Simulation summary

Calculations on BeLiSb [P4/nmm] with r²SCAN yield a bulk modulus K of 43 GPa.
Calculations on Sr<sub>3</sub>C<sub>4</sub>Te [C2/m] with r²SCAN yield a bulk modulus K of 43 GPa.
With r²SCAN, we obtain for Ti<sub>3</sub>BaO<sub>7</sub> [C2/c] a bulk modulus K of 124 GPa.
With r2SCAN+rVV10, we obtain for Ca3Al2As4 [C2/c] a bulk modulus K of 56 GPa.
Calculations on Bi<sub>3</sub>Sr<sub>5</sub>O [I4/mcm] with r2SCAN+rVV10 yield a bulk modulus K of 35 GPa.
Calculations on AuFeSe<sub>2</sub> [Pna2<sub>1</sub>] with r²SCAN yield a bulk modulus K of 29 GPa.
With r2SCAN+rVV10, we obtain for CaGe<sub>2</sub>As<sub>2</sub> [R-3m] a bulk modulus K of 56 GPa.
Calculations on ZrHgO<sub>3</sub> [Pnma] with r²SCAN yield a bulk modulus K of 169 GPa.